Cu2Fe3CrO8 (P2221)
functional: r²SCAN
total magnetic moment per atom: 0.00 μ_B/atom